Computed values

We ran r2SCAN+rVV10 on Ta₃N₅(110) deposited on AgCoO₂(0001) and found that its work of separation is 1.23 J/m², its shortest distance across is 2.04 Å and its interface dipole is -0.30 eV. We ran r2SCAN+rVV10 on NbSb₂(201̄) deposited on SrO(100) and found that its shortest distance across is 2.17 Å and its interface dipole is 2.46 eV. When the W-terminated WC(0001) (tungsten carbide type)/Zn(0001) interface is calculated with r2SCAN+rVV10, the work of separation is 2.95 J/m², the work of adhesion (at most twice the metal's surface energy) is 1.15 J/m², the contact angle is 0 degrees and the spacing is 2.26 Å. When Sb₂Te₃(0001) deposited on Se(101̄0) is calculated with r2SCAN+rVV10, the work of separation is 0.24 J/m², the shortest distance across is 3.39 Å and the interface dipole is -0.07 eV. When BeSe(110) deposited on Ca₂Ga₂O₅(010) is calculated with r2SCAN+rVV10, the work of separation is 1.71 J/m², the shortest distance across is 1.50 Å and the interface dipole is 1.07 eV. When TiAl(110) deposited on Te(101̄0) is calculated with r2SCAN+rVV10, the shortest distance across is 2.62 Å and the interface dipole is -0.36 eV. When RuTe₂(110) deposited on AlP(110) is calculated with r2SCAN+rVV10, the work of separation is 1.21 J/m², the shortest distance across is 2.50 Å and the interface dipole is -0.48 eV. We ran r2SCAN+rVV10 on Pbca HfO2(010) on Fm-3m Cu(100) (remark: this method missed its lab check) and found that its electronic permittivity of the film along the normal is 4.88.